At the PBEsol level, a sheet of Si7C (remark: doubtful: the cell and its end members may not have kept one structure) shows an energy of mixing from C and Si as such sheets of 168.8 meV/atom.